First-principles data

DD-RSH-CAM gives P on the S site in wurtzite CdS (P6₃mc) a nearest-neighbour P–S distance, charge state +4 of 2.07 Å, a P displacement from the ideal lattice site, charge state +4 of 2.30 Å, a nearest-neighbour P–S distance, charge state +3 of 2.16 Å, a P displacement from the ideal lattice site, charge state +3 of 2.23 Å, a nearest-neighbour P–S distance, charge state +1 of 2.19 Å and a P displacement from the ideal lattice site, charge state +1 of 0.92 Å.